Calculated properties

DFT-HSE06 run on quartz (silica) in P3_221, no. 154, C–Na complex (C(O)–Na(i)), in its lowest form at each charge (remark: the supercell may bias an open shell's anisotropy; not checked against measurements) finished: lowest principal elastic dipole moment at charge 0 (positive sign: defect expands the lattice) = 0.4 eV, middle principal value of the elastic dipole tensor P_ij at q = 0 (positive = expands the crystal) = 5.5 eV, P_1 in the 0 charge state (elastic dipole principal values ordered P_1 ≥ P_2 ≥ P_3, positive for dilatation of the crystal) = 8.2 eV
DD-r2SCAN run on HfZrO4 in Pc, Sc on Hf's site next to Y on Hf's site, an ordered alloy, in its lowest form at each charge (remark: the pair may not be bound; not checked against measurements) finished: minimum eigenvalue of the elastic dipole tensor P(q = -2), electron chemical potential at the VBM (positive for a defect that expands the host) = 6.7 eV, elastic dipole P_mid (intermediate eigenvalue, positive for outward expansion of the crystal), charge -2, E_F = VBM = 13.8 eV, largest elastic dipole eigenvalue at charge -2, Fermi energy at the valence-band maximum (positive if the lattice expands) = 17.4 eV
DFT-r2SCAN run on GaN (gallium nitride), Be–Ca complex (BeGa–CaGa), in its lowest form at each charge (remark: not checked against measurements) finished: lowest principal elastic dipole moment at charge 0 (positive sign: defect expands the lattice) = -0.4 eV, middle principal value of the elastic dipole tensor P_ij at q = 0 (positive = expands the crystal) = 3.9 eV, P_1 in the 0 charge state (elastic dipole principal values ordered P_1 ≥ P_2 ≥ P_3, positive for dilatation of the crystal) = 11.7 eV
DD-r2SCAN run on InP (indium phosphide), Mg–Sn complex (MgIn–SnIn), in its lowest form at each charge finished: lowest principal elastic dipole moment at charge 0 (positive sign: defect expands the lattice) = -1.2 eV, middle principal value of the elastic dipole tensor P_ij at q = 0 (positive = expands the crystal) = -1.1 eV, P_1 in the 0 charge state (elastic dipole principal values ordered P_1 ≥ P_2 ≥ P_3, positive for dilatation of the crystal) = -0.9 eV
DD-r2SCAN run on monoclinic zirconia in P2_1/c, no. 14, N–Ti complex (NO–TiZr), in its lowest form at each charge (remark: not checked against measurements) finished: minimum eigenvalue of the elastic dipole tensor P(q = -1), electron chemical potential at the VBM (positive for a defect that expands the host) = -9.8 eV, elastic dipole P_mid (intermediate eigenvalue, positive for outward expansion of the crystal), charge -1, E_F = VBM = -3.3 eV, largest elastic dipole eigenvalue at charge -1, Fermi energy at the valence-band maximum (positive if the lattice expands) = -1.5 eV
DFT-HSE06 run on monoclinic HfO2 in P21/c, Ba on Hf's site next to N on O's site, in its lowest form at each charge (remark: the supercell may bias an open shell's anisotropy; not checked against measurements) finished: minimum eigenvalue of the elastic dipole tensor P(q = +2), electron chemical potential at the VBM (positive for a defect that expands the host) = 12.7 eV, elastic dipole P_mid (intermediate eigenvalue, positive for outward expansion of the crystal), charge +2, E_F = VBM = 23.7 eV, largest elastic dipole eigenvalue at charge +2, Fermi energy at the valence-band maximum (positive if the lattice expands) = 30.4 eV
DFT-PBEsol run on sinoite (disilicon dinitride oxide), interstitial B (B(i)), in the lowest form on its migration path (remark: a rival form or path lies close; not checked against measurements) finished: minimum eigenvalue of the elastic dipole tensor P(q = +3), electron chemical potential at the VBM (positive for a defect that expands the host) = -20.2 eV, elastic dipole P_mid (intermediate eigenvalue, positive for outward expansion of the crystal), charge +3, E_F = VBM = -3.3 eV, largest elastic dipole eigenvalue at charge +3, Fermi energy at the valence-band maximum (positive if the lattice expands) = -0.6 eV
DFT-r2SCAN run on CuAu-I ordered In0.5Ga0.5As, C–C complex (CAs–CAs), an ordered alloy, in its lowest form at each charge (remark: the pair may not be bound; not checked against measurements) finished: minimum eigenvalue of the elastic dipole tensor P(q = -2), electron chemical potential at the VBM (positive for a defect that expands the host) = -25.8 eV, elastic dipole P_mid (intermediate eigenvalue, positive for outward expansion of the crystal), charge -2, E_F = VBM = -23.5 eV, largest elastic dipole eigenvalue at charge -2, Fermi energy at the valence-band maximum (positive if the lattice expands) = -19.1 eV
DFT-HSE06 run on sapphire (alumina), Zn–Cu complex (Zn(Al)–Cu(i)), in its lowest form at each charge (remark: not checked against measurements) finished: lowest principal elastic dipole moment at charge 0 (positive sign: defect expands the lattice) = 25.1 eV, middle principal value of the elastic dipole tensor P_ij at q = 0 (positive = expands the crystal) = 25.1 eV, P_1 in the 0 charge state (elastic dipole principal values ordered P_1 ≥ P_2 ≥ P_3, positive for dilatation of the crystal) = 27.0 eV
DFT-PBEsol run on alpha-beryllium oxide, interstitial Ge (Ge(i)), in the lowest form on its migration path (remark: a rival form or path lies close; not checked against measurements) finished: lowest principal elastic dipole moment at charge 0 (positive sign: defect expands the lattice) = 26.8 eV, middle principal value of the elastic dipole tensor P_ij at q = 0 (positive = expands the crystal) = 35.4 eV, P_1 in the 0 charge state (elastic dipole principal values ordered P_1 ≥ P_2 ≥ P_3, positive for dilatation of the crystal) = 38.6 eV
DFT-HSE06 run on GaAs (gallium arsenide), Be–vacancy complex (BeGa–VAs), in its lowest form at each charge finished: minimum eigenvalue of the elastic dipole tensor P(q = +2), electron chemical potential at the VBM (positive for a defect that expands the host) = 4.6 eV, elastic dipole P_mid (intermediate eigenvalue, positive for outward expansion of the crystal), charge +2, E_F = VBM = 4.6 eV, largest elastic dipole eigenvalue at charge +2, Fermi energy at the valence-band maximum (positive if the lattice expands) = 5.8 eV
DD-r2SCAN run on MgO (magnesium oxide), N–Sc complex (NO–ScMg), in its lowest form at each charge (remark: the pair may not be bound; the supercell may bias an open shell's anisotropy; not checked against measurements) finished: minimum eigenvalue of the elastic dipole tensor P(q = +2), electron chemical potential at the VBM (positive for a defect that expands the host) = 12.1 eV, elastic dipole P_mid (intermediate eigenvalue, positive for outward expansion of the crystal), charge +2, E_F = VBM = 12.6 eV, largest elastic dipole eigenvalue at charge +2, Fermi energy at the valence-band maximum (positive if the lattice expands) = 12.6 eV
DD-r2SCAN run on 4H-silicon carbide, Si–Ti complex (SiC–TiSi), in its lowest form at each charge (remark: not checked against measurements) finished: minimum eigenvalue of the elastic dipole tensor P(q = -1), electron chemical potential at the VBM (positive for a defect that expands the host) = 21.6 eV, elastic dipole P_mid (intermediate eigenvalue, positive for outward expansion of the crystal), charge -1, E_F = VBM = 32.9 eV, largest elastic dipole eigenvalue at charge -1, Fermi energy at the valence-band maximum (positive if the lattice expands) = 34.9 eV
DFT-HSE06 run on cubic Cu2O (cuprous oxide) in Pn-3m, no. 224, Zn–H complex (Zn(Cu)–H(i)), in its lowest form at each charge (remark: the supercell may bias an open shell's anisotropy; not checked against measurements) finished: minimum eigenvalue of the elastic dipole tensor P(q = +1), electron chemical potential at the VBM (positive for a defect that expands the host) = 2.3 eV, elastic dipole P_mid (intermediate eigenvalue, positive for outward expansion of the crystal), charge +1, E_F = VBM = 3.7 eV, largest elastic dipole eigenvalue at charge +1, Fermi energy at the valence-band maximum (positive if the lattice expands) = 5.1 eV
RPBE run on rocksalt zirconium nitride in Fm-3m, no. 225, F–vacancy complex (FN–VN), in the lowest form on its migration path (remark: not checked against measurements) finished: minimum principal component of the elastic dipole tensor (positive = expansive) = 6.4 eV, intermediate eigenvalue of the elastic dipole tensor (positive for lattice expansion) = 8.2 eV, maximum eigenvalue of the elastic dipole tensor P_ij (positive = expansive) = 8.6 eV
DFT-HSE06 run on monoclinic gallium oxide, Fe–S complex (FeGa–SO), in its lowest form at each charge (remark: the supercell may bias an open shell's anisotropy; not checked against measurements) finished: minimum eigenvalue of the elastic dipole tensor P(q = -1), electron chemical potential at the VBM (positive for a defect that expands the host) = 13.9 eV, elastic dipole P_mid (intermediate eigenvalue, positive for outward expansion of the crystal), charge -1, E_F = VBM = 17.5 eV, largest elastic dipole eigenvalue at charge -1, Fermi energy at the valence-band maximum (positive if the lattice expands) = 22.6 eV
DD-r2SCAN run on AlN (aluminum nitride), B–Y complex (BAl–YAl), in its lowest form at each charge (remark: not checked against measurements) finished: minimum eigenvalue of the elastic dipole tensor P(q = +1), electron chemical potential at the VBM (positive for a defect that expands the host) = 4.1 eV, elastic dipole P_mid (intermediate eigenvalue, positive for outward expansion of the crystal), charge +1, E_F = VBM = 12.0 eV, largest elastic dipole eigenvalue at charge +1, Fermi energy at the valence-band maximum (positive if the lattice expands) = 18.5 eV
DD-r2SCAN run on zinc-blende ZnSe in F-43m, Ti on Zn's site, in its lowest form at each charge (remark: not checked against measurements) finished: minimum eigenvalue of the elastic dipole tensor P(q = +1), electron chemical potential at the VBM (positive for a defect that expands the host) = 3.8 eV, elastic dipole P_mid (intermediate eigenvalue, positive for outward expansion of the crystal), charge +1, E_F = VBM = 3.8 eV, largest elastic dipole eigenvalue at charge +1, Fermi energy at the valence-band maximum (positive if the lattice expands) = 4.6 eV
DD-r2SCAN run on GaP (gallium phosphide), Zn–H complex (Zn(Ga)–H(i)), in its lowest form at each charge (remark: not checked against measurements) finished: lowest principal elastic dipole moment at charge 0 (positive sign: defect expands the lattice) = 4.2 eV, middle principal value of the elastic dipole tensor P_ij at q = 0 (positive = expands the crystal) = 4.2 eV, P_1 in the 0 charge state (elastic dipole principal values ordered P_1 ≥ P_2 ≥ P_3, positive for dilatation of the crystal) = 6.9 eV
DFT-r2SCAN run on ZnO (zinc oxide), Br substituting for O (BrO), in its lowest form at each charge (remark: not checked against measurements) finished: minimum eigenvalue of the elastic dipole tensor P(q = +1), electron chemical potential at the VBM (positive for a defect that expands the host) = 16.3 eV, elastic dipole P_mid (intermediate eigenvalue, positive for outward expansion of the crystal), charge +1, E_F = VBM = 17.0 eV, largest elastic dipole eigenvalue at charge +1, Fermi energy at the valence-band maximum (positive if the lattice expands) = 17.0 eV
DD-r2SCAN run on bixbyite yttrium oxide, Ca–H complex (Ca(Y)–H(i)), in its lowest form at each charge (remark: the supercell may bias an open shell's anisotropy; not checked against measurements) finished: minimum eigenvalue of the elastic dipole tensor P(q = +1), electron chemical potential at the VBM (positive for a defect that expands the host) = 3.9 eV, elastic dipole P_mid (intermediate eigenvalue, positive for outward expansion of the crystal), charge +1, E_F = VBM = 4.5 eV, largest elastic dipole eigenvalue at charge +1, Fermi energy at the valence-band maximum (positive if the lattice expands) = 9.5 eV
DFT-HSE06 run on Si (silicon), Pt–Na complex (Pt(Si)–Na(i)), in its lowest form at each charge (remark: the spin is unsure) finished: lowest principal elastic dipole moment at charge 0 (positive sign: defect expands the lattice) = 1.1 eV, middle principal value of the elastic dipole tensor P_ij at q = 0 (positive = expands the crystal) = 8.0 eV, P_1 in the 0 charge state (elastic dipole principal values ordered P_1 ≥ P_2 ≥ P_3, positive for dilatation of the crystal) = 14.2 eV
DFT-HSE06 run on zincblende boron nitride, Si–vacancy complex (SiB–VN), in its lowest form at each charge (remark: not checked against measurements) finished: minimum eigenvalue of the elastic dipole tensor P(q = +1), electron chemical potential at the VBM (positive for a defect that expands the host) = -6.5 eV, elastic dipole P_mid (intermediate eigenvalue, positive for outward expansion of the crystal), charge +1, E_F = VBM = 15.1 eV, largest elastic dipole eigenvalue at charge +1, Fermi energy at the valence-band maximum (positive if the lattice expands) = 19.4 eV
DFT-r2SCAN run on hexagonal La2O3 in P-3m1, Ge on La's site next to N on O's site, in its lowest form at each charge (remark: not checked against measurements) finished: lowest principal elastic dipole moment at charge 0 (positive sign: defect expands the lattice) = -6.9 eV, middle principal value of the elastic dipole tensor P_ij at q = 0 (positive = expands the crystal) = -6.7 eV, P_1 in the 0 charge state (elastic dipole principal values ordered P_1 ≥ P_2 ≥ P_3, positive for dilatation of the crystal) = 2.4 eV